## Zr2Mn6B (Fm-3m), spins up-up-down
PBEsol+SOC results
remark: doubtful
net magnetization: 0.46 Bohr magnetons per atom

## tetragonal MnIrCoAl (P4/nmm, #129), +2.4% [001] uniaxial strain
HSE06 results
net magnetization: 1.31 Bohr magnetons per atom